DFT results

At the HISS level, an O vacancy near the interface of amorphous HfO2 on amorphous Al2O3 (0.9 Å into the amorphous HfO2 from interface 1, at a site bonded to 1 Al + 2 Hf) (remark: one site in one model; shallow levels aren't counted; the defect moves or rebonds away from this site; a lower structure may be missing) shows an energetically favored charge state with the Fermi level at the top of the valence band of amorphous HfO₂ of 2 e and a stable defect charge for the Fermi level at the bottom of the conduction band of amorphous HfO₂ of 0.00 e.